Simulation summary

At the r2SCAN on HSE06 geometries level, Hf on In's site next to a vacancy of Ga in InGaZnO4 in P2/m (Ga and Zn ordered in rows, charge -1, spin 1/2, on the In site with 6 O at a mean 2.19 Å, about C1 symmetry, nucleus: Zn with 4 O at 1.95 to 2.00 Å, 1.96 Å from the atom with the most spin, the lower in isotropic coupling's size of 2 such) (remark: the isotropic part lacks core polarization) shows an isotropic part of the zinc-67 hyperfine coupling of -19.2 MHz and a ⁶⁷Zn anisotropic hyperfine constant b (A∥ = a + 2b) of -2.66 MHz.
According to r2SCAN on HSE06 geometries, a N_O center in wurtzite zinc(II) oxide (charge +1, spin 1, about C1 symmetry, nucleus: Zn with 3 O at 1.92 Å and 1 N at 2.19 Å, 2.19 Å from the atom with the most spin, mean of 2 alike) (remark: this charge is never the stable one; the isotropic part lacks core polarization) has an isotropic part of the zinc-67 hyperfine coupling of -24.0 MHz and a ⁶⁷Zn anisotropic hyperfine constant b (A∥ = a + 2b) of 4.14 MHz.